Computed values

Crystal & Symmetry & Functional & Remark & Enthalpy of mixing ΔH$_{mix}$ from the I4/mcm end members FeSn$_2$ and FePb$_2$ [meV per atom] \\
\hline
orthorhombic FeSnPb intermetallic & Ima2 & mBEEF & doubtful: it includes the strain energy of another functional's geometry & 29.72 \\